Computed values

LAK on r2SCAN geometries predicts that α-Ga$_2$O$_3$ (R-3c) doped with Ce on 1.56% of the Ga sites (6.5×10²⁰ cm⁻³) (periodic charge-neutral doping, pristine r2SCAN lattice constants, SOC not included) (remark: not checked against measurements; dopant states pin the Fermi level, so the carrier count is an estimate) has a calculated mean energy of the majority-spin impurity band in the gap (above the valence band edge) of 0.12 eV, a calculated bottom of the majority-spin impurity band in the gap (above the valence band edge) of 0.10 eV, a calculated top of the majority-spin impurity band in the gap (above the valence band edge) of 0.15 eV, a filling of the majority-spin impurity band in the gap of 100 %, a share on Ce of the majority-spin impurity band in the gap of 7 % and a share on Ce's neighbors of the majority-spin impurity band in the gap of 44 %.
HSE06 on r2SCAN geometries gives the P-4m2 phase of GaAlAs$_2$ in which carbon substitutes for 12.5% of the gallium atoms (1.4×10²¹ dopants per cm³) (non-SOC calculation, ordered alloy host at its undoped r2SCAN lattice constants, periodic neutral impurity array) (remark: not checked against measurements; its carriers are neither clearly free nor bound) a calculated mean energy of the majority-spin impurity band in the gap (above the valence band edge) of 1.35 eV, a calculated bottom of the majority-spin impurity band in the gap (above the valence band edge) of 0.66 eV, a calculated top of the majority-spin impurity band in the gap (above the valence band edge) of 1.46 eV, a filling of the majority-spin impurity band in the gap of 75 %, a share on C of the majority-spin impurity band in the gap of 21 % and a share on C's neighbors of the majority-spin impurity band in the gap of 37 %.
LAK on r2SCAN geometries gives heavily Ge-doped InAlP$_2$ (P-4m2) with 3.12% substitution on the Al sublattice (3.4×10²⁰ cm⁻³) (non-SOC calculation, ordered alloy host at its undoped r2SCAN lattice constants, periodic neutral impurity array) (remark: not checked against measurements) a calculated mean energy of the majority-spin impurity band in the gap (above the valence band edge) of 1.76 eV, a calculated bottom of the majority-spin impurity band in the gap (above the valence band edge) of 1.54 eV, a calculated top of the majority-spin impurity band in the gap (above the valence band edge) of 1.82 eV, a filling of the majority-spin impurity band in the gap of 99 %, a share on Ge of the majority-spin impurity band in the gap of 29 % and a share on Ge's neighbors of the majority-spin impurity band in the gap of 45 %.
TASK on r2SCAN+rVV10 geometries gives hexagonal 2H-WS$_2$ (P63/mmc) with S sites 2.08% occupied by Cl (7.7×10²⁰ dopants/cm³) (bulk van der Waals crystal, ordered neutral dopants, lattice fixed at undoped-host r2SCAN+rVV10 values, 3m site, without spin-orbit coupling) (remark: not checked against measurements; another form is close in energy, and other methods may prefer it; its carriers are neither clearly free nor bound) a calculated mean energy of the majority-spin impurity band in the gap (above the valence band edge) of 1.35 eV, a calculated bottom of the majority-spin impurity band in the gap (above the valence band edge) of 1.09 eV, a calculated top of the majority-spin impurity band in the gap (above the valence band edge) of 1.46 eV, a filling of the majority-spin impurity band in the gap of 43 %, a share on Cl of the majority-spin impurity band in the gap of 8 % and a share on Cl's neighbors of the majority-spin impurity band in the gap of 55 %.
TASK on r2SCAN geometries gives the F-43m SiGe host with cadmium incorporated at 1.56% of the germanium lattice positions (3.7×10²⁰ cm⁻³) (non-SOC calculation, ordered alloy host at its undoped r2SCAN lattice constants, periodic neutral impurity array) (remark: not checked against measurements; its carriers are neither clearly free nor bound; the valence band edge is ill-defined) a calculated mean energy of the majority-spin impurity band in the gap (above the valence band edge) of 0.10 eV, a calculated bottom of the majority-spin impurity band in the gap (above the valence band edge) of 0.00 eV, a calculated top of the majority-spin impurity band in the gap (above the valence band edge) of 0.27 eV, a filling of the majority-spin impurity band in the gap of 43 %, a share on Cd of the majority-spin impurity band in the gap of 13 % and a share on Cd's neighbors of the majority-spin impurity band in the gap of 20 %.
LAK on r2SCAN+rVV10 geometries predicts that hexagonal 2H-MoTe$_2$ (P63/mmc) with Te sites 1% occupied by Br (2.6×10²⁰ dopants/cm³) (bulk layered host, neutral dopants in periodic supercell geometry, lattice held at undoped r2SCAN+rVV10 values, site sym. m, w/o SOC) (remark: not checked against measurements; another form is close in energy, and other methods may prefer it) has a calculated mean energy of the majority-spin impurity band in the gap (above the valence band edge) of 0.53 eV, a calculated bottom of the majority-spin impurity band in the gap (above the valence band edge) of 0.50 eV, a calculated top of the majority-spin impurity band in the gap (above the valence band edge) of 0.53 eV, a filling of the majority-spin impurity band in the gap of 100 %, a share on Br of the majority-spin impurity band in the gap of 3 % and a share on Br's neighbors of the majority-spin impurity band in the gap of 55 %.
TASK on r2SCAN geometries gives ZnO (P63mc) with Tl on 2.78% of the Zn sites (1.2×10²¹ cm⁻³) (periodic array of neutral dopants, at the undoped r2SCAN lattice, no spin-orbit coupling) (remark: not checked against measurements; its carriers are neither clearly free nor bound) a calculated mean energy of the majority-spin impurity band in the gap (above the valence band edge) of 1.63 eV, a calculated bottom of the majority-spin impurity band in the gap (above the valence band edge) of 1.21 eV, a calculated top of the majority-spin impurity band in the gap (above the valence band edge) of 1.72 eV, a filling of the majority-spin impurity band in the gap of 97 %, a share on Tl of the majority-spin impurity band in the gap of 34 % and a share on Tl's neighbors of the majority-spin impurity band in the gap of 45 %.
TASK on r2SCAN geometries gives InGaZnO4 (R3m) with Pb on 11.1% of the In sites (1.4×10²¹ cm⁻³) (crystal with Ga and Zn in separate layers, periodic array of neutral dopants, at the undoped r2SCAN lattice, no spin-orbit coupling) (remark: not checked against measurements) a calculated mean energy of the majority-spin impurity band in the gap (above the valence band edge) of 1.51 eV, a calculated bottom of the majority-spin impurity band in the gap (above the valence band edge) of 1.26 eV, a calculated top of the majority-spin impurity band in the gap (above the valence band edge) of 1.57 eV, a filling of the majority-spin impurity band in the gap of 100 %, a share on Pb of the majority-spin impurity band in the gap of 36 % and a share on Pb's neighbors of the majority-spin impurity band in the gap of 53 %.
r2SCAN on r2SCAN+rVV10 geometries gives hexagonal 2H-MoSe$_2$ (P63/mmc) with Mo sites 4.17% occupied by Tc (6.7×10²⁰ dopants/cm³) (3D bulk layered phase, charge-neutral ordered dopants, undoped r2SCAN+rVV10 cell, mm2 dopant site, no spin-orbit) (remark: not checked against measurements; another form is close in energy, and other methods may prefer it) a calculated mean energy of the majority-spin impurity band in the gap (above the valence band edge) of 0.66 eV, a calculated bottom of the majority-spin impurity band in the gap (above the valence band edge) of 0.50 eV, a calculated top of the majority-spin impurity band in the gap (above the valence band edge) of 0.73 eV, a filling of the majority-spin impurity band in the gap of 100 %, a share on Tc of the majority-spin impurity band in the gap of 28 % and a share on Tc's neighbors of the majority-spin impurity band in the gap of 14 %.
TASK on r2SCAN+rVV10 geometries gives 2H-WSe$_2$ (P63/mmc) containing 2.0×10²¹ cm⁻³ substitutional F_Se defects (6.25% of Se sites) (bulk layered host, neutral dopants in periodic supercell geometry, lattice held at undoped r2SCAN+rVV10 values, site sym. m, w/o SOC) (remark: not checked against measurements; another form is close in energy, and other methods may prefer it) a calculated mean energy of the majority-spin impurity band in the gap (above the valence band edge) of 0.28 eV, a calculated bottom of the majority-spin impurity band in the gap (above the valence band edge) of 0.12 eV, a calculated top of the majority-spin impurity band in the gap (above the valence band edge) of 0.41 eV, a filling of the majority-spin impurity band in the gap of 100 %, a share on F of the majority-spin impurity band in the gap of 6 % and a share on F's neighbors of the majority-spin impurity band in the gap of 75 %.
HSE06 on r2SCAN geometries predicts that β-phase Ga$_2$O$_3$ (C2/m) at a doping level of 1.6×10²¹ cm⁻³ (Pb substituting for 4.17% of the Ga atoms) (r2SCAN cell dimensions of the dopant-free crystal, periodic neutral dopants on 6-coordinate sites with O ligands, local point group m, spin-orbit effects excluded) (remark: not checked against measurements; another form is close in energy, and other methods may prefer it) has a calculated mean energy of the majority-spin impurity band in the gap (above the valence band edge) of 2.70 eV, a calculated bottom of the majority-spin impurity band in the gap (above the valence band edge) of 2.39 eV, a calculated top of the majority-spin impurity band in the gap (above the valence band edge) of 2.78 eV, a filling of the majority-spin impurity band in the gap of 100 %, a share on Pb of the majority-spin impurity band in the gap of 41 % and a share on Pb's neighbors of the majority-spin impurity band in the gap of 48 %.
LAK on r2SCAN geometries predicts that the F-43m AlP host with carbon incorporated at 3.12% of the aluminum lattice positions (7.6×10²⁰ cm⁻³) (periodic charge-neutral doping, pristine r2SCAN lattice constants, SOC not included) (remark: not checked against measurements) has a calculated mean energy of the majority-spin impurity band in the gap (above the valence band edge) of 1.76 eV, a calculated bottom of the majority-spin impurity band in the gap (above the valence band edge) of 1.49 eV, a calculated top of the majority-spin impurity band in the gap (above the valence band edge) of 1.84 eV, a filling of the majority-spin impurity band in the gap of 98 %, a share on C of the majority-spin impurity band in the gap of 23 % and a share on C's neighbors of the majority-spin impurity band in the gap of 42 %.
LAK on r2SCAN geometries predicts that AlAs:Ge (F-43m, [Ge] = 1.4×10²¹ cm⁻³, 6.25% of the Al sublattice) (periodic charge-neutral doping, pristine r2SCAN lattice constants, SOC not included) (remark: not checked against measurements) has a calculated mean energy of the majority-spin impurity band in the gap (above the valence band edge) of 1.85 eV, a calculated bottom of the majority-spin impurity band in the gap (above the valence band edge) of 1.58 eV, a calculated top of the majority-spin impurity band in the gap (above the valence band edge) of 1.95 eV, a filling of the majority-spin impurity band in the gap of 98 %, a share on Ge of the majority-spin impurity band in the gap of 30 % and a share on Ge's neighbors of the majority-spin impurity band in the gap of 45 %.
TASK on r2SCAN geometries predicts that AlAs:C (F-43m, [C] = 1.4×10²¹ cm⁻³, 6.25% of the Al sublattice) (periodic charge-neutral doping, pristine r2SCAN lattice constants, SOC not included) (remark: not checked against measurements) has a calculated mean energy of the majority-spin impurity band in the gap (above the valence band edge) of 1.42 eV, a calculated bottom of the majority-spin impurity band in the gap (above the valence band edge) of 1.15 eV, a calculated top of the majority-spin impurity band in the gap (above the valence band edge) of 1.52 eV, a filling of the majority-spin impurity band in the gap of 96 %, a share on C of the majority-spin impurity band in the gap of 25 % and a share on C's neighbors of the majority-spin impurity band in the gap of 45 %.
HSE06 on r2SCAN geometries predicts that niobium-doped α-Ga$_2$O$_3$ (R-3c), 3.12% Ga-site substitution, 1.3×10²¹ cm⁻³ (periodic charge-neutral doping, pristine r2SCAN lattice constants, SOC not included) (remark: not checked against measurements) has a calculated mean energy of the majority-spin impurity band in the gap (above the valence band edge) of 4.21 eV, a calculated bottom of the majority-spin impurity band in the gap (above the valence band edge) of 4.20 eV, a calculated top of the majority-spin impurity band in the gap (above the valence band edge) of 4.22 eV, a filling of the majority-spin impurity band in the gap of 100 %, a share on Nb of the majority-spin impurity band in the gap of 80 % and a share on Nb's neighbors of the majority-spin impurity band in the gap of 11 %.